With WC, we obtain for AuNiPdSn (P3m1, No. 156) a N(E) within ~0.2 eV of EF of 0.497 states/eV per atom and a mean magnitude of the group velocity on the Fermi surface of 4.684 10⁵ m/s.
Calculations on CuGaMo2 (Pmmm, No. 47) with DFT-r2SCAN yield a N(E) within ~0.2 eV of EF of 0.471 states/eV per atom, a mean magnitude of the group velocity on the Fermi surface of 5.919 10⁵ m/s, a direction-averaged Drude plasma frequency of 6.076 eV and a ⟨ρλ⟩ (orientational average) of 9.176 10⁻¹⁶ Ω m².
Calculations on HfTiV4 (F-43m) with DFT-PBEsol yield a N(E) within ~0.2 eV of EF of 2.266 states/eV per atom.
Calculations on TaW3 (Immm, No. 71) (biaxial ε∥ = -1%, (001) plane) with DFT-PBEsol yield a N(E) within ~0.2 eV of EF of 0.375 states/eV per atom, a mean magnitude of the group velocity on the Fermi surface of 7.938 10⁵ m/s, an elastic strain energy of 4.965 meV atom⁻¹ and an average in-plane normal stress (+ tensile, − compressive) of -5.074 GPa.
With r2SCAN+SOC, we obtain for C2N3Nb4W (P-6m2, No. 187) a N(E) within ~0.2 eV of EF of 0.347 states/eV per atom.
With DFT-r2SCAN, we obtain for Sc4PAs3 (Cmmm) (-3% uniaxial strain along [010]) a N(E) within ~0.2 eV of EF of 0.111 states/eV per atom, an elastic strain energy of 12.63 meV atom⁻¹ and a stress along the uniaxial loading direction (positive for tension) of -7.067 GPa.
With DFT-HSE06, we obtain for AlBIn4Ir4 (C2/m, No. 12) a N(E) within ~0.2 eV of EF of 0.266 states/eV per atom.
With DFT-r2SCAN, we obtain for BaSr2Cu (P4mm) a N(E) within ~0.2 eV of EF of 0.975 states/eV per atom, a direction-averaged Drude plasma frequency of 2.905 eV, an unscreened plasma energy in the basal plane of 2.842 eV, a c-axis unscreened plasma energy of 3.028 eV, a ⟨ρλ⟩ (orientational average) of 22.91 10⁻¹⁶ Ω m² and a ρλ perpendicular to the c-axis of 21.67 10⁻¹⁶ Ω m².
With DFT-PBEsol, we obtain for CuMoZr2 (P4/mmm, No. 123) a N(E) within ~0.2 eV of EF of 0.873 states/eV per atom, a mean magnitude of the group velocity on the Fermi surface of 3.664 10⁵ m/s, a Voigt–Reuss–Hill shear modulus of 44.06 GPa, a Hill-averaged Young's modulus of 119.6 GPa, a C11 of 226.8 GPa and a C12 of 118.1 GPa.
With DFT-PBEsol, we obtain for La2ZrScGe2 (Immm) (at 8 GPa) a N(E) within ~0.2 eV of EF of 1.166 states/eV per atom.
With DFT-PBEsol, we obtain for Sc2MoSi5 (I4mm) a N(E) within ~0.2 eV of EF of 0.526 states/eV per atom.
Calculations on Al2Au3Zn (P4/mmm, No. 123) with DFT-PBEsol yield a N(E) within ~0.2 eV of EF of 0.274 states/eV per atom, a Voigt–Reuss–Hill shear modulus of 24.62 GPa, a Hill-averaged Young's modulus of 69.63 GPa, a C11 of 153.6 GPa, a C12 of 116.6 GPa and a C13 of 124.4 GPa.
Calculations on TiIr2In (P4/mmm) with rMS-RPBEl yield a N(E) within ~0.2 eV of EF of 0.440 states/eV per atom and a mean magnitude of the group velocity on the Fermi surface of 4.443 10⁵ m/s.
With AM05, we obtain for GeLiZn (F-43m, No. 216) a N(E) within ~0.2 eV of EF of 0.357 states/eV per atom, a mean magnitude of the group velocity on the Fermi surface of 10.78 10⁵ m/s, a Voigt–Reuss–Hill shear modulus of 3.16 GPa, a Hill-averaged Young's modulus of 9.29 GPa, a C11 of 52.59 GPa and a C12 of 45.98 GPa.
With AM05, we obtain for Al2Cu2Ru (P3m1, No. 156) a N(E) within ~0.2 eV of EF of 0.456 states/eV per atom.
With DFT-r2SCAN, we obtain for NTiV (P4/mmm, No. 123) a N(E) within ~0.2 eV of EF of 0.729 states/eV per atom, a mean magnitude of the group velocity on the Fermi surface of 2.964 10⁵ m/s, a direction-averaged Drude plasma frequency of 4.656 eV, an unscreened plasma energy in the basal plane of 4.635 eV, a c-axis unscreened plasma energy of 4.698 eV and a ⟨ρλ⟩ (orientational average) of 9.024 10⁻¹⁶ Ω m².
Calculations on NiRh (P4/mmm, No. 123) with DFT-HSE06 yield a N(E) within ~0.2 eV of EF of 0.861 states/eV per atom and a mean magnitude of the group velocity on the Fermi surface of 5.036 10⁵ m/s.
With DFT-PBEsol, we obtain for CN3Nb2Ti2 (Pm, No. 6) (at the lattice parameters of Nb2W2CN3) a N(E) within ~0.2 eV of EF of 0.642 states/eV per atom, a spin polarization P close to the Fermi level of 8.89 % and a largest atomic spin magnetic moment of 0.211 μ_B.
Calculations on D022 Ni3V (+1.6% strain applied along the [001] axis) with DFT-HSE06 yield a N(E) within ~0.2 eV of EF of 0.366 states/eV per atom, a mean magnitude of the group velocity on the Fermi surface of 4.490 10⁵ m/s, an elastic strain energy of 1.927 meV atom⁻¹ and a stress along the uniaxial loading direction (positive for tension) of 3.699 GPa.
With vdW-DF-cx, we obtain for CGa2Re2Y (P4/mmm, No. 123) (at the lattice parameters of YMn2Ga2C) a N(E) within ~0.2 eV of EF of 0.438 states/eV per atom.
With PBEsol+SOC, we obtain for Cu2YZn3 (Cmmm, No. 65) a N(E) within ~0.2 eV of EF of 0.487 states/eV per atom.
With DFT-PBEsol, we obtain for CVZr2 (P-6m2, No. 187) a N(E) within ~0.2 eV of EF of 1.141 states/eV per atom.
With DFT-PBEsol, we obtain for Au3Ni (P4/mmm, No. 123) (biaxial ε∥ = -1.5%, (001) plane) a N(E) within ~0.2 eV of EF of 0.600 states/eV per atom, a mean magnitude of the group velocity on the Fermi surface of 5.123 10⁵ m/s, an elastic strain energy of 1.379 meV atom⁻¹ and an average in-plane normal stress (+ tensile, − compressive) of -0.819 GPa.
Calculations on NiSiTa (P-6m2, No. 187) with DFT-r2SCAN yield a N(E) within ~0.2 eV of EF of 0.448 states/eV per atom and a mean magnitude of the group velocity on the Fermi surface of 2.872 10⁵ m/s.
With DFT-HSE06, we obtain for ordered Sn0.5Ge0.125Si0.375 (R3m, No. 160) (shear strain of +6.75% between the [1-100] and [0001] directions) a N(E) within ~0.2 eV of EF of 0.092 states/eV per atom, an elastic strain energy of 13.09 meV atom⁻¹ and a shear stress σs of 2.253 GPa.
Calculations on CuIrN2Sr2 (Pmmm, No. 47) with DFT-HSE06 yield a N(E) within ~0.2 eV of EF of 0.113 states/eV per atom, a Voigt–Reuss–Hill shear modulus of 51.27 GPa, a Hill-averaged Young's modulus of 131.7 GPa, a Poisson's ratio (Voigt–Reuss–Hill average) of 0.284, a longitudinal sound velocity vl (polycrystalline) of 4.919 km/s and a S-wave velocity of the polycrystalline material of 2.700 km/s.
With DFT (LDA), we obtain for C2SSbZr4 (P-6m2, No. 187) a N(E) within ~0.2 eV of EF of 0.341 states/eV per atom.
With DFT-HSE06, we obtain for Ti2FeB6 (R-3m) a N(E) within ~0.2 eV of EF of 0.162 states/eV per atom, a spin polarization P close to the Fermi level of 59.47 %, a Voigt–Reuss–Hill shear modulus of 226.9 GPa, a Hill-averaged Young's modulus of 523.2 GPa, a C11 of 638.9 GPa and a C12 of 99.03 GPa.
Calculations on Ti2PtLiIn2 (P-6m2) (on the lattice of Ti2PtPdIn2) with DFT-PBEsol yield a N(E) within ~0.2 eV of EF of 0.808 states/eV per atom, a direction-averaged Drude plasma frequency of 3.509 eV, an unscreened plasma energy in the basal plane of 1.986 eV, a c-axis unscreened plasma energy of 5.390 eV, a ⟨ρλ⟩ (orientational average) of 12.84 10⁻¹⁶ Ω m² and a ρλ perpendicular to the c-axis of 35.42 10⁻¹⁶ Ω m².
Calculations on AgPd2Sr2 (Immm, No. 71) (shear strain of +2.25% between the [010] and [100] directions) with DFT-r2SCAN yield a N(E) within ~0.2 eV of EF of 0.307 states/eV per atom, an elastic strain energy of 1.347 meV atom⁻¹ and a shear stress σs of 0.786 GPa.
With MS2, we obtain for NbO (Pm-3m, No. 221) (+1% strain applied along the [111] axis) a N(E) within ~0.2 eV of EF of 0.359 states/eV per atom, an elastic strain energy of 1.054 meV atom⁻¹ and a stress along the uniaxial loading direction (positive for tension) of 3.001 GPa.
Calculations on PdV8 (I4/mmm, No. 139) (at 4.5 GPa) with DFT-PBEsol yield a N(E) within ~0.2 eV of EF of 1.001 states/eV per atom.